Task: estimate the HSE06 result for a vacancy of O next to a vacancy of Sn in rutile SnO2 (P42/mnm) (in its lowest form at each charge) (remark: not checked against measurements).
Answer: relaxation volume at charge -2, Fermi level at the top of the valence band 7.4 Å3, relaxation volume at charge -2, Fermi level at the bottom of the conduction band -10.2 Å3, change in formation energy per unit tensile biaxial strain in the (001) plane for charge state -2 with the Fermi level at the valence band maximum -174 meV/% and linear coefficient of E_f(ε) for uniaxial stress in the [100] direction, ε > 0 in tension, charge state -2, ε_F at the VBM -36 meV/%

Q: What does r²SCAN with HSE06 band edges give for zirconium on the gallium site (ZrGa) in CuAu-ordered GaAlAs₂ (ordered alloy) (remark: less sure for a partly filled d or f shell; this method missed its lab check)?
A: The donor level (+1/0) above E_v is 1.23 eV and the donor level (+1/0) below E_c is 0.61 eV.

Q: What does HSE06 ΔSCF on r²SCAN+rVV10 geometries give for a surface O atom (bonded to H and Si, and to Zr of the adsorbate; level with the adsorbate-free surface's top heavy atom) beside the adsorbed product of the step O-Zr(C5H5)(NMe2)2* + H → O-Zr(C5H5)(NMe2)* + HNMe2 (earlier: ZrCp(NMe2)3 binds at O-H and loses NMe2 as HNMe2) on α-cristobalite SiO2(101) with 4.9 single silanols per nm² (coverage 0.61 per nm²) (remark: its lab check passed, but had no case like this; the product may have lower forms; less sure, as electrons probably drifted into a level that the hole pulls down)?
A: The E_B(O 1s) (adsorbate-free surface E_vac = 0, calibrated to one experimental line) is 539.24 eV and the ΔBE(O 1s) vs. the substrate peak is 1.29 eV.

Q: What does LAK on r²SCAN geometries give for an O atom (bonded to 3 Ga; 3.83 Å from the defect) at an O vacancy (charge +2; the missing O was bonded to 1 In and 2 Ga; nearest metals Ga at 1.9 Å, Ga at 2.2 Å, In at 2.3 Å, Zn at 2.8 Å and Zn at 2.9 Å) in amorphous InGaZnO4 (remark: such values missed their lab check; a learned potential made the glass)?
A: The ¹⁷O quadrupole coupling C_Q (eQV_zz/h) is 4.62 MHz.

Task: estimate the scalar-relativistic LDA result for an isolated pair of neutral Mg and Re atoms (lowest electronic state found, relative to the separate atoms) (remark: not checked against measurements).
Answer: interaction potential at an internuclear distance of 0.6 Å 709.7 eV, interaction potential at an internuclear distance of 0.7 Å 414.0 eV and interaction potential at an internuclear distance of 0.8 Å 256.7 eV

Task: estimate the r²SCAN with HSE06 band edges result for gadolinium on the niobium site (GdNb) in zeta-Nb₂O₅ (using elemental reference phases for the atomic chemical potentials) (remark: the guest's 4f shell is frozen; not checked against measurements).
Answer: energy of defect formation with the Fermi level at the gap centre 1.43 eV and favoured charge state with the Fermi energy at the middle of the band gap -2 e

Q: What does PBE0-D3(BJ)//ωB97X-D3(BJ) give for the gas-phase dissociative ionization e⁻ + SiF2(NHMe) → SiF2⁺ + NHMe + 2 e⁻ (remark: not checked against measurements)?
A: The thermochemical threshold E_th(0 K) is 12.97 eV.

Task: estimate the PBEsol on r²SCAN+rVV10 geometries result for an m-HfO₂ (010) slab in vacuum (P21/c, 6 cation layers) (3 H₂O adsorbed on each surface per 26 Å² cell) (remark: not checked against measurements).
Answer: energy measured from the monoclinic (P21/c) bulk and a reservoir of free H₂O at 0 K -176.6 meV per cation

Q: What does ωB97M-V//ωB97X-D3(BJ) give for the gas-phase dissociation Se(tBu)Cl⁺ → Se(tBu)⁺ + Cl (remark: not checked against measurements)?
A: The dissociation energy D_0 is 2.76 eV.

Task: estimate the detailed balance with unit sticking on rev-vdW-DF2 result for surface-bound SiHF₃ on PtSi (011) in the b < a < c axis setting, Si-terminated (remark: this method missed its lab check on binding energies).
Answer: log10 of the desorption rate constant in s⁻¹ at 200 °C 13.3, log10 of the desorption rate constant in s⁻¹ at 300 °C 13.5 and log10 of the desorption rate constant in s⁻¹ at 400 °C 13.6

Task: estimate the PBEsol result for O_i at the NiSi₂(111)/3C-SiC(111) CSL interface (both surfaces Si-terminated) (one impurity atom per 1.13 nm², near-coincidence match of 9:13 surface cells, in-plane rotation 13.9°, misfit accommodated by straining SiC 2.9% and 2.9%) (remark: the same calculation in r2SCAN missed its lab check; an idealized interface, with no sites tried inside the SiC; the conductor would break within itself first).
Answer: Δ(2γ_int) per solute atom in the Rice-Wang model, solute on the NiSi₂ fracture surface (negative = embrittling) 0.60 eV

Q: What does HSE06 give for zinc on the aluminum site (ZnAl) in AlSb (using elemental reference phases for the atomic chemical potentials) (remark: not checked against measurements)?
A: The energy of defect formation with the Fermi level at the gap centre is 0.21 eV, the favoured charge state with the Fermi energy at the middle of the band gap is -1 e, the energy of formation for net charge 0 with the electron chemical potential at the VBM is 0.89 eV and the energy of formation for net charge -1 with the electron chemical potential at the VBM is 1.09 eV.

Task: estimate the DD-PBE0 on HSE06 geometries result for iron on the gallium site (FeGa) in GaN (charge 0, spin 5/2, about C3v symmetry, nucleus: N with 3 Ga at 1.95 Å and 1 Fe at 1.97 Å, 1.97 Å from the atom with the most spin).
Answer: ¹⁴N isotropic hyperfine coupling constant 4.95 MHz, ¹⁴N anisotropic hyperfine constant b (A∥ = a + 2b) 0.97 MHz, e²Qq/h (¹⁴N) -0.74 MHz and net unpaired spin inside the atomic Voronoi polyhedron 0.172 electrons

Q: What does r²SCAN+rVV10 give for HNMe2 adsorbed on bare bixbyite In2O3(111) (intact molecule, surface coverage 0.56 nm^-2)?
A: The total Bader charge summed over the adsorbate atoms, net of nuclear charge is 0.11 e and the vacuum level shift upon adsorption is -0.52 eV.

Q: What does DD-PBE0 on HSE06 geometries give for nitrogen on the oxygen site (NO) in θ-Al₂O₃ (C2/m, monoclinic) (charge 0, spin 1/2, on the O site with 3 Al at a mean 1.79 Å, about Cs symmetry, nucleus: Al with 5 O at 1.88 to 2.02 Å and 1 N at 1.91 Å, 1.91 Å from the atom with the most spin)?
A: The ²⁷Al nuclear quadrupole coupling constant (NQCC) is -7.28 MHz and the net unpaired spin inside the atomic Voronoi polyhedron is -0.002 electrons.

Task: estimate the scalar-relativistic CCSD(T) result for an isolated pair of neutral Sc and Tl atoms (lowest electronic state found, relative to the separate atoms) (remark: not checked against measurements; lacks spin-orbit coupling, which matters here).
Answer: interaction potential at an internuclear distance of 1.8 Å 9.096 eV, interaction potential at an internuclear distance of 2.2 Å 1.429 eV, interaction potential at an internuclear distance of 2.4 Å 0.123 eV and interaction potential at an internuclear distance of 2.6 Å -0.460 eV